Q: What does r2SCAN+rVV10 give for NiAl(110) deposited on LaAlO3(10−10)?
A: The spacing is 1.74 Å.

Q: What does r2SCAN+rVV10 give for ZnSe(110) [F-43m] on a ZnGeAs2(110) [I-42d] substrate?
A: The work of separation is 1.27 J/m², the shortest distance across is 2.39 Å and the interface dipole is -0.02 eV.

Task: estimate the r2SCAN+rVV10 result for Pnma NdGaO3(100) on Fm-3m CaF2(110).
Answer: work of separation 1.23 J/m², shortest distance across 2.28 Å and interface dipole 1.33 eV

Task: estimate the r2SCAN with HSE06 band edges result for the LaSn3/AlGaN2(10-10) metal-semiconductor junction (remark: this method failed its lab check).
Answer: electron barrier 1.88 eV and hole barrier 2.30 eV

Q: What does DFT-r2SCAN give for the Au2Ga/ZnTe(001) metal-semiconductor junction?
A: The interface energy is 0.43 J/m².

Q: What does r2SCAN+rVV10 give for Au(110) [Fm-3m] on a CuAlTe2(110) [I-42d] substrate?
A: The shortest distance across is 2.58 Å and the interface dipole is 0.19 eV.

Task: estimate the r2SCAN+rVV10 result for Fd-3m LaRu2(111) on P42/mnm TiO2(101) (remark: this method failed a lab check: work of separation).
Answer: work of separation 1.89 J/m²

Q: What does r2SCAN+rVV10 give for ZrRu(111) [Pm-3m] on a Te2O5(100) [P21] substrate?
A: The shortest distance across is 2.00 Å and the interface dipole is -2.81 eV.

Q: What does r2SCAN+rVV10 give for Rh2P(111) [Fm-3m] on a CaMg2N2(0001) [P-3m1] substrate (remark: this method failed a lab check: work of separation)?
A: The work of separation is 1.47 J/m².

Q: What does DFT-r2SCAN give for crystalline NiW on an amorphous HfO2 substrate (remark: a learned potential made the glass; this method failed its lab check)?
A: The effective work function is 4.287 eV.

Task: estimate the r2SCAN+rVV10 result for GdAlO3(001) [Pnma] on a BaMg2As2(10-11) [P-3m1] substrate.
Answer: work of separation 1.02 J/m², shortest distance across 1.98 Å and interface dipole 0.07 eV

Q: What does r2SCAN with HSE06 band edges give for Co3Ir on an amorphous HfO2 substrate (remark: a learned potential made the glass; doubtful)?
A: The hole barrier is 3.515 eV.